First-principles data

DD-PBE0 on HSE06 geometries predicts that $\mathrm{Ca_{Zr}}$-$\mathrm{Cl_{O}}$ in monoclinic ZrO$_2$ (space group P2$_1$/c) (charge 0, spin 1/2, on the O site with 3 Zr at a mean 2.09 Å, about C1 symmetry, nucleus: Zr with 7 O at 2.06 to 2.24 Å, 2.22 Å from the atom with the most spin) (remark: this charge is never the stable one; the isotropic part is numerically unsure by about 3 MHz; the isotropic part lacks core polarization) has an isotropic ⁹¹Zr hyperfine coupling a of 7.97 MHz.

PBEsol on HSE06 geometries predicts that $\mathrm{Lu_{Hf}}$-$\mathrm{Zr_{Hf}}$ in monoclinic HfO$_2$ (space group P2$_1$/c) (charge +1, spin 1, about C1 symmetry, nucleus: Zr with 7 O at 2.07 to 2.18 Å, part of the defect, 3.69 Å from the atom with the most spin) (remark: the isotropic part is numerically unsure by about 3 MHz; the isotropic part lacks core polarization) has an isotropic ⁹¹Zr hyperfine coupling a of 4.72 MHz.

PBEsol on HSE06 geometries gives $\mathrm{C_{O}}$-$\mathrm{F_{O}}$ in ZrHfO$_4$ (space group Pc) (polar orthorhombic phase, Hf and Zr in alternate (001) planes, charge 0, spin 1/2, on the O site with 1 Hf and 2 Zr at a mean 2.11 Å and the O site with 2 Hf and 2 Zr at a mean 2.19 Å, about C1 symmetry, nucleus: Zr with 6 O at 2.04 to 2.32 Å and 1 C at 2.22 Å, 2.22 Å from the atom with the most spin) (remark: this charge is never the stable one; the isotropic part is numerically unsure by about 3 MHz; the isotropic part lacks core polarization) an isotropic ⁹¹Zr hyperfine coupling a of -28.2 MHz.

HSE06 predicts that $\mathrm{F_{O}}$-$\mathrm{V_{O}}$ in zircon-type ZrSiO$_4$ (charge -2, spin 1/2, about Cs symmetry, nucleus: Zr with 7 O at 2.23 to 2.79 Å and 1 Si at 2.52 Å, with the most spin) (remark: hardly checked against measurements for such a metal; much of the isotropic part may be the PAW potential's error; the isotropic part is numerically unsure by about 3 MHz; the orbital term is left out, and may be large; the isotropic part lacks core polarization) has an isotropic ⁹¹Zr hyperfine coupling a of 81.0 MHz.